r2SCAN meta-GGA gives In substituting for Si at the C-core vacancy-type Frank partial dislocation in silicon carbide [P63mc] (4H polytype, Burgers vector 1/4[0001], line along ⟨11-20⟩, fault plane (0001), lowest core structure found, one defect per 12.3 Å of line) (remark: this method missed its lab check in Si) a defect–dislocation binding energy for q = -1, positive for attraction of 1.78 eV, a defect–dislocation binding energy for q = +1, positive for attraction of 3.73 eV and a defect–dislocation binding energy for q = 0, positive for attraction of 2.81 eV. HSE06 on r2SCAN geometries gives Cu_Si at the 30° Shockley partial in silicon [Fd-3m] (Burgers vector 1/6⟨112⟩, line along ⟨110⟩, glide plane (111), core structure: glide set, with its core atoms paired along the line, one defect per 15.4 Å of line) (remark: the same calculation in r2SCAN missed its lab check) a defect–dislocation binding energy for q = -1, positive for attraction of 1.47 eV and a defect–dislocation binding energy for q = 0, positive for attraction of 1.40 eV. HSE06 on r2SCAN geometries gives F on N's site at the threading mixed (a+c) dislocation in GaN [P63mc] (Burgers vector 1/3⟨11-23⟩, line along [0001], glide plane (1-100), lowest core structure found, one defect per 10.4 Å of line) (remark: the same calculation in r2SCAN missed its lab check in Si; may not be converged with the cell's size) a defect–dislocation binding energy for q = +2, positive for attraction of 2.62 eV and a defect–dislocation binding energy for q = 0, positive for attraction of 4.39 eV. RPBE on PBEsol geometries gives interstitial O at the 1/2⟨111⟩ screw dislocation in Nb [Im-3m] (Burgers vector 1/2⟨111⟩, line along ⟨111⟩, one defect per 8.5 Å of line) (remark: the same calculation in r2SCAN missed its lab check in other metals) a dislocation binding energy Eb (Eb > 0 means attraction) of 0.12 eV.